Crystal & Case & Functional & Remark & Zn 2p3/2 binding energy (referenced to the vacuum level of the adsorbate-free surface, calibrated to one measured line) [eV] \\
\hline
fluorinated wurtzite ZnO(0001), with 5.6 bridging F per nm² & surface Zn atom (bonded to 3 O and F; 1.2 Å below the adsorbate-free surface's top heavy atom; one of 4 alike) beside reacted acetic acid (split into C2H3O2 (on Zn) and H (on F)), coverage 0.92 per nm² & PBEsol ΔSCF on r²SCAN+rVV10 geometries & its lab check passed, but had no case like this; the slab has an unscreened polarization field; the slab's own field lowers the top's lines by roughly 0.2 eV against the substrate's; its calibration, in a metal, may not carry over; other products may be lower & 1027.09 \\